formula  symmetry  case  method  remark  result
bare, unpassivated (1̄11) surface of the monoclinic polymorph of HfO₂  -  F atom (bonded to W; one of 4 alike) of intact adsorbed WF6, coverage 0.76 per nm²  r2SCAN+rVV10  at best metastable, as a reacted form is lower  d(F–W) 1.87 angstrom; height z (z = 0 at the top heavy atom of the adsorbate-free surface) 2.0 angstrom
hydroxylated α-cristobalite SiO₂(101) (single silanols, 4.9 OH/nm²)  -  Hf atom (in C6H19HfInN3O2; bonded to O and 3 N) of the adsorbed product of the step In-O-H* + Hf(NMe2)4 → In-O-Hf(NMe2)3* + HNMe2 (earlier: InMe3 binds at O-H and loses Me as CH4, then H2O replaces the grafted group's Me with OH, releasing CH4 (twice)), coverage 0.61 per nm²  r2SCAN ΔSCF on r2SCAN+rVV10 geometries  its lab check passed, but had no case like this; its calibration, in a metal, may not carry over; the product may have lower forms; less sure for a transition metal in a compound  Hf 4f7/2 XPS binding energy referred to the vacuum level of the surface before adsorption and calibrated to a single measured peak 21.45 eV
zinc-blende Ge₀.₅Si₀.₅  F4̄3m, no. 216  aluminum-on-germanium substitution, ordered model, charge -1, no free-carrier scattering  HSE06 (partly with r2SCAN force constants) + T-matrix and Boltzmann transport  the same calculation in r2SCAN missed its lab check on dopants that give free carriers; the real, disordered material conducts heat much less well  phonon thermal conductivity at 300 K and a defect density of 1 × 10¹⁷ cm⁻³ 133 W/m-K; lattice thermal conductivity κL (300 K, 1e18 defects/cm³) 132 W/m-K; phonon contribution to the thermal conductivity at 300 K with 1 × 10¹⁹ defects per cm³ 126 W/m-K; phonon thermal conductivity at 300 K and a defect density of 1 × 10²⁰ cm⁻³ 89.6 W/m-K; 300 K lattice thermal conductivity at a defect density of 1E21 cm-3 36.3 W/m-K
amorphous In-Ga-Zn-O (In:Ga:Zn = 2:1:2)  -  Zn atom (neighbours O at 1.95, 1.98, 2.04 and 2.09 Å; nearest metal Zn at 2.92 Å; 3.44 Å from the defect) at an O vacancy holding one H (charge 0; as H on metal; the missing O was bonded to 1 In, 1 Ga and 1 Zn; nearest metals Ga at 1.8 Å, Zn at 1.9 Å, In at 2.7 Å, Zn at 3.0 Å and Zn at 3.3 Å)  LAK on r2SCAN geometries  not checked against measurements; a learned potential made the glass; it may ionize in a larger cell; the isotropic part lacks core polarization; this form is never the stable one in HSE06  isotropic part of the ⁶⁷Zn hyperfine interaction 20.0 MHz; ⁶⁷Zn hyperfine coupling Axx (smallest-magnitude principal value) 18.5 MHz; principal ⁶⁷Zn hyperfine coupling constant of intermediate magnitude 19.2 MHz; principal ⁶⁷Zn hyperfine coupling constant of largest magnitude 22.2 MHz
ordered Hf₀.₅Zr₀.₅O₂  Pc, no. 7  complex formed by a missing oxygen atom and a missing oxygen atom, an ordered alloy, in its lowest form at each charge  DD-r2SCAN  not checked against measurements  relaxation volume of the defect with charge 0 -3.8 Å3; slope of the defect formation energy versus biaxial strain in the (001) plane (tensile positive) for charge state 0 14 meV/%; ∂E_form/∂ε for [100] uniaxial loading with free lateral relaxation, tensile strain positive, charge 0 11 meV/%
Ru(CO)3 adsorbed on Ru(0001) precovered with 12.6 O per nm²  -  1.59 nm² cell  rev-vdW-DF2  -  shortest ruthenium-ruthenium bond from adsorbate to surface 2.90 angstrom; d_Ru–C of the adsorbed species 1.90 angstrom; d_C–O of the adsorbed species 1.14 angstrom
a 5-atom Ta cluster on bare TiN(111), ending in Ti  -  lowest form found, unreacted with the surface  DFT-PBEsol  the same calculation in r2SCAN+rVV10 missed its lab check; includes a change of the slab's own moment; the slab's magnetism may be an artefact  energy per atom to break the cluster up completely into isolated adatoms on the surface 1.25 eV; adatom detachment energy (one atom, final state an isolated adatom) 1.42 eV; formation energy per atom with respect to bulk metal 1.06 eV; cohesive energy per atom of the adsorbed cluster, including its bonding to the surface, vs. free atoms (positive = bound) 7.87 eV; energy cost of dividing into two surface-bound clusters with 3 and 2 atoms 1.36 eV
the gas-phase dissociation SiEtCl2 → SiCl2 + C2H5  -  -  B2GP-PLYP-D3(BJ)//ωB97X-D3(BJ)  not checked against measurements  bond dissociation energy D_0 1.91 eV
HfO₂/Ge(001) stack  -  Hf atom (bonded to 5 O at 1.94 to 2.22 Å; 2.4 Å into the amorphous HfO2 from the interface) in a stack  r2SCAN ΔSCF on HSE06 geometries  atoms' shifts narrowly missed their lab check; one small model of the interface; the frozen core made Hf's shifts 21% too large in test molecules  ΔBE(Hf 4f) vs. the amorphous HfO₂ interior mean -0.42 eV
CuAu-type In₀.₅Ga₀.₅As  -  iridium-on-gallium substitution, net spin 1 μB at charge +1 and 2 μB at charge 0  DFT-HSE06  the spin is unsure  (+/0) donor level above the valence band 0.39 eV; (+/0) donor level below the conduction band 0.23 eV
gas-phase dissociative ionization e⁻ + Sb(OMe)2 → Sb(OMe)⁺ + OCH3 + 2 e⁻  -  -  ωB97M-V//ωB97X-D3(BJ)  not checked against measurements  0 K thermochemical threshold energy 10.52 eV
H at an interstitial site in amorphous In-Ga oxide (In:Ga = 3:1 at. ratio)  -  mean over sites  HSE06 (relaxed in HSE06)  a learned potential made the glass; not checked against measurements; leaves out levels buried in the valence band, so may be too shallow; some of its traps are shallow in r2SCAN, and may ionise in a larger cell  filled Kohn-Sham defect level relative to the conduction band minimum (charge -1, as a hydroxyl beside two trapped electrons) -0.84 eV
a-C:H network whose H atomic fraction is 36% (represented by C₉₆H₅₄)  -  reaction C=C + HF → C(F)-CH of one molecule with one C=C bond, at one 1.35 Å bond picked for a low transition state, with the attacked C bonded to 3 C, and the double bond's other C to 3 C at angles of 109° and 115° to the bond  r2SCAN on r2SCAN+rVV10 geometries  not checked against measurements; the glass is a bond-switching model  initial-state energy (molecule next to the bond) referenced to the free gas and the bare glass -0.28 eV
amorphous In-Ga-O with In:Ga = 1:1  -  In atom (bonded to 6 O at 2.03 to 2.36 Å), defect-free, quenched sample 2  LAK on r2SCAN geometries  such values missed their lab check, which had only other elements; a learned potential made the glass; the sign means little, as η is near 1  ¹¹⁵In quadrupolar coupling constant C_Q -253 MHz
the gas-phase dissociative ionization e⁻ + MoCl2Br3 → MoCl2Br2 + Br⁺ + 2 e⁻  -  -  ωB97M-V//ωB97X-D3(BJ)  not checked against measurements  0 K thermochemical threshold energy 12.68 eV
CF₂O on W(110)  -  -  RPBE//rev-vdW-DF2  the same calculation in rev-vdW-DF2 missed its lab check on binding energies; some starts fell apart, so it may be short-lived  ΔG of adsorption at 200 °C and a pressure of 10 Pa, harmonic adsorbate model 0.82 eV; ΔG of adsorption at 300 °C and a pressure of 10 Pa, harmonic adsorbate model 1.07 eV; ΔG of adsorption at 400 °C and a pressure of 10 Pa, harmonic adsorbate model 1.32 eV